UIr3B2 (space group P6/mmm, hexagonal), uniaxially strained by +1.5% along [0001], zero transverse strain by DFT-PBEsol (remark: without LO-TO splitting) => ω_max(Γ) 643 cm⁻¹